Computed values

hexagonal CaAu2 in P6/mmm, No. 191 / HSE (remark: doubtful: it includes the strain energy of another functional's geometry) / heat of formation: -0.66 eV atom⁻¹
CsLi3S2 in P-4m2 / r²SCAN / heat of formation: -1.08 eV atom⁻¹
monoclinic MnV2Te4 in Cm, No. 8 / PET-OMat-S (machine-learned potential) (remark: doubtful: it relaxed to a cell whose proportions differ from the given one's by over 8%) / heat of formation: -0.30 eV atom⁻¹
NiReS4 in Cmmm / TPSS (remark: doubtful: it includes the strain energy of another functional's geometry) / heat of formation: -0.06 eV atom⁻¹
orthorhombic PdCuPTe2 in Cmc21, No. 36 / GGA-PBEsol / heat of formation: -0.16 eV atom⁻¹
monoclinic Sn3Ge5S8 in Cm, No. 8, Cm order with 25% unlike pairs / GGA-PBEsol / heat of formation: -0.35 eV atom⁻¹
orthorhombic Mg2AgH5 in Cmcm, No. 63 / r²SCAN / heat of formation: -0.02 eV atom⁻¹
trigonal Hf5S2Se4Te4 in P3m1, No. 156 / r²SCAN+D3(BJ) / heat of formation: -1.38 eV atom⁻¹
trigonal WTiS2Se2 in P3m1, No. 156 / rev-vdW-DF2 / heat of formation: -0.95 eV atom⁻¹
trigonal TiW3S4Se4 in P3m1, No. 156 / r²SCAN (remark: doubtful: it includes the strain energy of another functional's geometry) / heat of formation: -0.87 eV atom⁻¹
YWF6 in Fm-3m / PET-MAD-S 1.6 (machine-learned potential) / heat of formation: -3.08 eV atom⁻¹
rhombohedral Sn2Pb3Se3Te2 in R-3m, No. 166 / GGA-PBEsol / heat of formation: -0.42 eV atom⁻¹
cubic ZrMnRhGe in F-43m, No. 216 / BEEF-vdW / heat of formation: -0.46 eV atom⁻¹
Cd3Hg2ZnTe6 in P3m1 / HSE / heat of formation: -0.48 eV atom⁻¹
tetragonal Ba2LiAg3Sn4 in P-4m2, No. 115 / PET-OMat-S (machine-learned potential) / heat of formation: -0.43 eV atom⁻¹
monoclinic Hg3STe2 in C2, No. 5, C2 order with 48% unlike pairs / MACE-MPA-0 (machine-learned potential) / heat of formation: -0.12 eV atom⁻¹